First-principles data

According to r2SCAN, CrPd15Cu4 [#123] has a Cr 3d electron count per atom (filled states) of 4.8, a band center ε_3d − E_F of occupied Cr states of -1.81 eV, a Pd 4d electron count per atom (filled states) of 9.3, a band center ε_4d − E_F of occupied Pd states of -2.70 eV, a Cu 3d electron count per atom (filled states) of 9.8 and a band center ε_3d − E_F of occupied Cu states of -2.03 eV.

At the r2SCAN+rVV10 shifted to the HSE06 gap level, tetragonal antiperovskite Li2(OH)Cl shows an absorption threshold for vertical transitions at α = 1 μm⁻¹ of 7.13 eV, a calculated absorption edge offset above E_g of 0.07 eV, an absorption threshold for vertical transitions at α = 10 μm⁻¹ of 7.79 eV, an absorption coefficient at 589 nm from direct transitions of 0.00 per μm and a limiting efficiency of a 0.5-micrometre-thick solar cell based on the direct absorption spectrum of 0.0 %.

At the r2SCAN+rVV10 level, La4AsPSe2 [#10] shows a g(E_F) of 0.40 per eV per atom.

At the HSE06 level, V3OF11 [#2] shows a calculated band-gap energy of 3.5 eV.